Computed values

Compound	Case	Method	Remark	Result
Mo(CH2CHCHCH2)2* → Mo(CH2CHCHCH2)(CH2CHCCH2)* + H* on Mo(110)	-	rev-vdW-DF2	this method puts whole depositions too far uphill	reaction energy (each species adsorbed separately) -0.32 eV
a-Si3N4 slab terminated by NH2 (4.3 nm⁻²) and NH (4.3 nm⁻²)	reaction [C5H7O2]* + Mo(PhEt)2 → [C5H7O2]Mo(PhEt)* + PhEt (Mo(PhEt)2 = bis(ethylbenzene)molybdenum) at a full inhibitor layer of acetylacetone (enol) (bound by Hacac + NH2* → C5H7O2* + NH3; 3.4 per nm²), less one molecule per cell,, 1.16 nm² cell	rev-vdW-DF2//r²SCAN+rVV10	not checked against measurements; its edge-sharing tetrahedra may be unusually reactive; one patch of a glass that a learned potential made; the slab has a lower form	reaction energy (from the separated reactants to the separated products) 0.35 eV
mono-Br-terminated Si(100)-(2×1) (one Br bonded to each dimer atom)	etch step (*Si)2SiBr2 + HBr(g) → (*Si)SiBr3 + *SiH (HBr breaking the Si-Si back bond; once the site has reacted with 1 Br2), 1.18 nm² cell	HSE06-D3(BJ)//r²SCAN+rVV10	not checked against measurements; includes the strain of a crowded layer; one ligand starts as a bridge to another atom; other bonds change too	reaction energy (from the separated reactants to the product) -1.41 eV
reaction Al(hfac)I* → AlI* + hfac* on Al-terminated θ-CuAl2(001)	hfac: hexafluoroacetylacetonate	r²SCAN+rVV10//rev-vdW-DF2	this method puts whole depositions too far uphill; the surface itself rearranges	reaction energy (each species adsorbed separately) 0.38 eV
bare AlN(10-10)	etch step F2(g) → F (on 1 Al) + F (on 1 N) (F2 breaking its F-F bond), 0.93 nm² cell	RPBE//r²SCAN+rVV10	not checked against measurements	reaction energy (from the separated reactants to the product) -5.51 eV
methylated amorphous SiO2 with 2.8 × 10¹⁴ Si-CH3/cm² and 1.4 × 10¹⁴ OH/cm² (SiOCH model)	reaction [C4H10O3Si]H* + RuO4 → [C4H10O3Si]ORuO2(OH)* at a full inhibitor layer of butyltrihydroxysilane (bound by Si(nBu)(OH)3 → SiC4H11O3* + H*; 2.8 per nm²), 1.45 nm² cell	ωB97M-V//r²SCAN+rVV10	not checked against measurements; one patch of a glass that a learned potential made; the slab may have a lower form	reaction energy (from the separated reactants to the adsorbed products) -2.17 eV
wurtzite CoO(0001) with 5.7 bridging OH per nm² (a model of native cobalt oxide)	reaction HfCl4 → HfCl3* + Cl* at a full inhibitor layer of acetylacetone (enol) (bound by Hacac + OH* → C5H7O2* + H2O; 2.8 per nm²), 1.40 nm² cell	optB88-vdW//r²SCAN+rVV10	not checked against measurements; other bonds change too; this method nearly closes the oxide's gap	reaction energy (from the separated reactants to the adsorbed products) -2.50 eV
dissociation of adsorbed CH2C(O)CHC(CH2)O into adsorbed CH2C(O)CHC(CH)O and H on O-precovered Rh(111) (6.0 O atoms per nm²)	1.01 nm² cell	r²SCAN+rVV10//rev-vdW-DF2	not checked against measurements; the slab's lower magnetic state isn't used	reaction energy (each species adsorbed separately) 1.16 eV
elementary step Co(CH2CHCH2)(CO)* → Co(CO)* + CH2CHCH2* on CoSi(100) with mixed Co/Si termination	-	optB88-vdW//rev-vdW-DF2	this method puts whole depositions too far uphill	reaction energy (each species adsorbed separately) 0.32 eV
elementary step HCO* → CH* + O* on the Al-terminated (110) surface of γ-TiAl	-	r²SCAN+rVV10//rev-vdW-DF2	not checked against measurements; the slab's lower magnetic state isn't used	reaction energy (each species adsorbed separately) -2.30 eV
amorphous Al2O3 film surface with an areal OH density of 7.2/nm²	reaction C2H5S* + H2 → EtSH + H* at a full inhibitor layer of ethanethiol (bound by EtSH + OH* → C2H5S* + H2O; 4.5 per nm²), 1.11 nm² cell	optB88-vdW//r²SCAN+rVV10	r2SCAN+rVV10 missed its lab check on layers' densities and losses; one patch of a glass that a learned potential made; the slab has a lower form	reaction energy (from the separated reactants to the adsorbed products) 0.60 eV; reaction energy (from the separated reactants to the separated products) 1.45 eV; desorption energy of the gaseous product 0.84 eV
decomposition of adsorbed SiF2CH3 to adsorbed CH3 and adsorbed SiF2 on the W(110) surface	-	rev-vdW-DF2	not checked against measurements	reaction energy (each species adsorbed separately) -0.24 eV
the reaction C2H5* → CH3CH* + H* on Cu(111)	-	r²SCAN+rVV10//rev-vdW-DF2	not checked against measurements	reaction energy (each species adsorbed separately) 0.53 eV
Al–ligand bond scission in adsorbed Al(CH3CH(CH2)CH3)3Cl yielding surface-bound Al(CH3CH(CH2)CH3)2Cl and CH3CH(CH2)CH3 fragments on Al/Co-terminated CoAl(110)	-	RPBE//rev-vdW-DF2	this method puts whole depositions too far uphill	reaction energy (each species adsorbed separately) -0.99 eV
the reaction HCN* → CN* + H* on Si-terminated tetragonal WSi2(112)	-	optB88-vdW//rev-vdW-DF2	not checked against measurements; the surface itself rearranges	reaction energy (each species adsorbed separately) -0.04 eV
the reaction Ru(Me-amd)* + H* → Ru* + HMe-amd* on Al-terminated RuAl(100)	HMe-amd: N,N'-dimethylacetamidine, Me-amd: N,N'-dimethylacetamidinate	r²SCAN+rVV10//rev-vdW-DF2	this method puts whole depositions too far uphill	reaction energy (each species adsorbed separately) 0.00 eV
the reaction cyclo[CH(O)CHCHCHCHCH]* → cyclo[CCHCH(O)CHCHCH]* + H* on Ir(211)	-	optB88-vdW//rev-vdW-DF2	not checked against measurements	reaction energy (each species adsorbed separately) 0.30 eV
H-covered Ge(111)	reaction SiHSiH3(g) + H* → SiH2(SiH3)* (insertion in a surface bond) at a surface Ge atom, 1.25 nm² cell	r²SCAN+rVV10	not checked against measurements; a structure isn't fully relaxed	reaction energy (from the separated reactants to the product) -3.14 eV
elementary step *NH2 + *O → *NH + *OH on the Si-terminated (011) surface of IrSi (b < a < c setting)	-	RPBE//rev-vdW-DF2	not checked against measurements	reaction energy (each species adsorbed separately) 0.07 eV
surface step Ti(C2H5)(CH3)Cl2* + H* ⟶ Ti(CH3)Cl2* + C2H6* on Al3Ti(110) terminated by Al	-	optB88-vdW//rev-vdW-DF2	this method puts whole depositions too far uphill	reaction energy (each species adsorbed separately) -0.27 eV
reaction NH3* + Cl* → NH2* + HCl* on Si-terminated ZrSi2(021) (axes c < a < b)	-	RPBE//rev-vdW-DF2	not checked against measurements	reaction energy (each species adsorbed separately) 0.93 eV
reaction iPr-amd* → CH3CH(CH3)NC(CH3)NC(CH3)CH3* + H* on Al/Ni-terminated NiAl(110)	iPr-amd: N,N'-diisopropylacetamidinate	RPBE//rev-vdW-DF2	not checked against measurements	reaction energy (each species adsorbed separately) 0.83 eV
the reaction MoO2Cl* → MoOCl* + O* on Si-terminated Mo5Si3(110)	-	optB88-vdW//rev-vdW-DF2	this method puts whole depositions too far uphill	reaction energy (each species adsorbed separately) -0.36 eV
surface step Si3H8* + I* ⟶ SiH3SiH2SiH2* + HI* on Mo3Si(110) terminated by Si	-	r²SCAN+rVV10//rev-vdW-DF2	not checked against measurements; an adsorbate has partly split	reaction energy (each species adsorbed separately) 0.90 eV